Computed values

When K2PtI4 (space group P4/mmm) is calculated with HSE06, the calculated band gap is 2.3 eV. When NaAgLuF$_{5}$ (space group C222$_{1}$) is calculated with r2SCAN, the net moment is 0.0 μB/atom. When SrPtSi$_{3}$ (space group Cmmm) is calculated with r2SCAN, the energy of formation is -0.6 eV/atom. We ran r2SCAN on UB (space group Cmcm) and found that its energy of formation is -0.4 eV/atom. When YAg$_{3}$Cl$_{6}$ (space group R3) is calculated with r²SCAN+rVV10, the energy of formation is -1.5 eV/atom. We ran r2SCAN on Ca$_{3}$Ti$_{2}$N$_{6}$ (space group C2/m) and found that its calculated band gap is 0.9 eV. We ran r2SCAN on RbEuCu$_{2}$Se$_{4}$ (space group P4mm) and found that its energy of formation is -0.9 eV/atom. We ran r2SCAN on epsilon-Ti$_{2}$N (space group P4$_{2}$/mnm) and found that its density is 4.95 g/cm³, its energy above competing phases is -70 meV/atom, its cohesive energy is 6.18 eV/atom and its states at Fermi level is 0.45 per eV per atom. Experiment gives Ti2N (P42/mnm) a density of 4.913 g/cm³ (X-ray density).